Simulation summary

RPBE ΔSCF on r2SCAN+rVV10 geometries run on distorted form of the adsorbate-free c-TaN(100) surface, C atom (bonded to O and Co, and to Ta of the surface; one of 4 alike) of intact adsorbed dicobalt hexacarbonyl tert-butylacetylene, adsorbed at an areal density of 0.65/nm² (remark: its lab check passed, but had no case like this; the thin slab distorts; the surface is metastable, as it has a lower form; a lower magnetic state wasn't used; partly dissociated, with a bond stretched by over 18%; the slab is probably too thin, so it may be 0.4 eV off) finished: core-level C 1s binding energy (from the Fermi level, calibrated to one measured line) = 284.90 eV
r2SCAN molecular dynamics run on initially bare MgO(100) surface with O replaced by 2 F (8.5 per nm²), recoil ejection of MgF4 from the surface, kick along the outward normal to the group MgF4 as a whole with ligands that it shared with its neighbours, which has 1 Mg-O and 6 F-Mg bonds to the surface and whose Mg is outermost, 1.41 nm² cell at 0 K, one trajectory after a recoil of 11.25 eV finished: gain in potential energy (at 12.87 fs) = 2.54 eV, gain in potential energy (at 25.16 fs) = 4.70 eV, gain in potential energy (at 42.96 fs) = 6.72 eV, gain in potential energy (at 65.77 fs) = 8.06 eV, gain in potential energy (at 95.77 fs) = 8.54 eV, gain in potential energy (at 146.77 fs) = 8.84 eV
DD-RSH-CAM run on ordered AlSb₀.₇₅As₀.₂₅ (P-43m), cobalt interstitial defect, ordered alloy (remark: a lower state may be missing; a less sure level; this method missed its lab check on levels) finished: zero phonon line (electron capture at charge +2) = 1.11 eV, relaxation energy (electron capture at charge +2) = 0.10 eV, mean phonon energy (electron capture at charge +2) = 35 meV, lower bound on the Huang Rhys factor (electron capture at charge +2) = 3.0, classical barrier to nonradiative capture (electron capture at charge +2) = 2.47 eV, emission peak if radiative (electron capture at charge +2) = 1.01 eV
r2SCAN molecular dynamics run on initially bare TiN(100), then modified (added H: 5.6 per nm²), recoil ejection of TiH from the surface, kick along the outward normal to the group TiH as a whole with ligands that it shared with its neighbours, which has 4 Ti-N and 3 H-Ti bonds to the surface and whose Ti lies 2.37 Å below the highest atom, 0.71 nm² cell at 0 K, one trajectory after a recoil of 9.044 eV finished: largest displacement in the slab (as the TiH comes clear) = 0.49 Å
HSE06 ΔSCF on r2SCAN+rVV10 geometries run on ZrO₂(-111) (monoclinic, hydroxylated, bridging OH at 4.5 nm⁻²), C atom (in C16H41HfN4; bonded to 2 H, N and C; one of 8 alike) of reacted Hf(NEt2)4 (turned into C16H41HfN4 (with H from the slab, on O)), adsorbed at an areal density of 0.56/nm² (remark: its lab check passed, but had no case like this; other products may be lower) finished: core-level C 1s binding energy (from the vacuum level of the adsorbate-free surface, calibrated to one measured line) = 290.32 eV
HSE06 on r2SCAN geometries run on amorphous multicomponent oxide with In, Ga and Zn cations in a mole ratio of 1:3:6, Zn atom (bonded to 4 O; 2.37 Å from the defect) at interstitial H (charge -1; as a hydroxyl; nearest metals Zn at 2.4 Å, Zn at 2.4 Å, Ga at 2.6 Å, In at 2.7 Å and Ga at 3.0 Å) (remark: such values missed their lab check; a learned potential made the glass; metals trap two of the electrons, and in HSE06 such forms are almost never as stable as charge +1; includes a lasting rearrangement of the glass) finished: quadrupole coupling C_Q of ⁶⁷Zn = 38.3 MHz
HSE06 run on zinc-blende carborundum, aluminum-on-silicon substitution neighboring a boron-on-carbon substitution, 3C polytype, charge -1, spin 1/2, about C3v symmetry, nucleus: C with 4 Si at 1.88 to 1.89 Å, 6.31 Å from the atom with the most spin, mean of 3 alike finished: isotropic ¹³C hyperfine coupling a = 2.91 MHz, axial ¹³C hyperfine coupling b (A∥ = a + 2b) = 0.85 MHz, net spin on the atom (in its Voronoi cell) = 0.007 electrons, net s spin on the atom (in its PAW sphere) = 0.001 electrons, net p spin on the atom (in its PAW sphere) = 0.004 electrons
DD-r2SCAN run on baddeleyite-type hafnium(IV) oxide, oxygen divacancy, O sites with 4 Hf ligands, mean bond length 2.20 Å, and 4 Hf ligands, mean bond length 2.20 Å, net spin moment 1 μB when the charge is -1 and 0 μB when it is -2 (remark: the spin is unsure; a lower electronic state was found; the host also self-traps holes; such values missed their lab check) finished: emission width at 0 K (hole capture at charge -2) = 0.44 eV
DD-PBE0 on HSE06 geometries run on alpha-aluminum(III) oxide, gallium-on-aluminum substitution neighboring a lanthanum-on-aluminum substitution, charge +1, spin 1/2, about C1 symmetry, nucleus: Al with 6 O at 1.83 to 1.95 Å, 1.92 Å from the atom with the most spin finished: quadrupole coupling eQVzz/h of ²⁷Al = 3.42 MHz, net spin on the atom (in its Voronoi cell) = 0.001 electrons
rev-vdW-DF2//r2SCAN+rVV10 run on hydroxylated α-cristobalite SiO₂(101) (single silanols, 4.9 OH/nm²), reaction O-H* + O-SiH2(NEt2)* → (O)2SiH2* + HNEt2 (later ligand exchange; following O-H* + SiH2(NEt2)2 → O-SiH2(NEt2)* + HNEt2; the grafted Si is bonded to one O of the surface), 1.63 nm² supercell (remark: not checked against measurements) finished: reaction energy (to the separated products) = 0.27 eV, reaction energy (to the adsorbed products, before desorption) = 0.04 eV, desorption energy of the gaseous product = 0.24 eV
LAK on r2SCAN geometries run on amorphous indium zinc oxide with an atomic In:Zn ratio of 5:1, O atom (bonded to 3 In; 3.18 Å from the defect) at interstitial H (charge +1; as a hydroxyl; nearest metals In at 2.6 Å, In at 2.8 Å, In at 2.9 Å, In at 2.9 Å and In at 3.1 Å) (remark: such values missed their lab check; a learned potential made the glass) finished: quadrupole coupling C_Q of ¹⁷O = 4.42 MHz
r2SCAN ΔSCF on r2SCAN+rVV10 geometries run on β-Si₃N₄(10-10) slab terminated by 4.5 NH₂ and 4.5 NH per square nanometer of surface, Hf atom (bonded to 4 N, and to 2 N of the surface) of intact adsorbed Hf(NMe2)4, adsorbed at an areal density of 0.76/nm² (remark: not checked against measurements; less sure for a transition metal in a compound) finished: core-level Hf 4f7/2 binding-energy shift (relative to Hf bonded to 4 N in gaseous Hf(NMe2)4) = -1.53 eV, initial-state part of the Hf 4f7/2 shift (relative to Hf bonded to 4 N in gaseous Hf(NMe2)4) = -0.65 eV, final-state (screening) part of the Hf 4f7/2 shift (relative to Hf bonded to 4 N in gaseous Hf(NMe2)4) = -0.88 eV
r2SCAN run on aluminium arsenide (F-43m), constant hydrostatic P = 8 GPa, tension ∥ [100], other σij relaxed, σ and ε referenced to the state under P alone (remark: past the first instability in r2SCAN) finished: transverse strain (along [010], at 22.5% tensile strain) = -6.0 %, transverse strain (along [010], at 25% tensile strain) = -6.4 %, transverse strain (along [010], at 27.5% tensile strain) = -6.8 %, transverse strain (along [010], at 30% tensile strain) = -7.5 %, transverse strain (along [010], at 32.5% tensile strain) = -8.5 %, transverse strain (along [010], at 35% tensile strain) = -10.3 %
rev-vdW-DF2 run on Mo(110) with no preadsorbed species, band of the in-plane vibration of H bonded to three Mo (the higher in wavenumber of 2 such; one mode per cell) at the reacting site before the step NMe2* + H* → HNMe2 (earlier: HNMe2 dissociates at a bond to H), cell area 1.1 nm² (remark: not checked against measurements) finished: infrared intensity (per cell, field normal to the surface) = 0.0 km/mol
optB88-vdW//rev-vdW-DF2 run on reaction Ni(acac)2* → Ni(acac)* + acac* on Ni/Si-terminated NiSi(111) precovered with 2.6 Si per nm², 1.54 nm² cell, acac: acetylacetonate (remark: the same calculation in rev-vdW-DF2 missed its lab check on clean surfaces' barriers; DFT didn't follow the whole path) finished: activation barrier from the adsorbed reactant = 0.08 eV, energy of the transition state relative to the gas-phase reactant = -1.76 eV
HSE06 run on wurtzite aluminium nitride, tin-on-aluminum substitution, charge 0, spin 1/2, about Cs symmetry, nucleus: N with 3 Al at 1.85 to 1.88 Å and 1 Sn at 2.16 Å, 2.16 Å from the atom with the most spin, mean of 3 alike (remark: this charge is never the stable one) finished: principal ¹⁴N hyperfine value (smallest in size) = 62.7 MHz, principal ¹⁴N hyperfine value (middle in size) = 63.0 MHz, principal ¹⁴N hyperfine value (largest in size) = 85.0 MHz, core-polarization part of the isotropic ¹⁴N hyperfine coupling = -6.29 MHz